First-principles data

Calculations on Cu substituting for Al at the coincidence interface of Al-terminated θ-CuAl2(001) with TiN(001) (one antisite atom per 0.72 nm², matched at 1:4 surface cells, rotated by 0°, TiN strained by 0.3% and 0.3%) with r2SCAN (remark: not checked against measurements; an idealized interface, with no sites tried inside the TiN; the antisite atom relaxes over 1 Å off that site) yield an E_seg at the most stable segregation site, relative to a substitutional site in bulk CuAl2 (negative if bound) of -0.38 eV.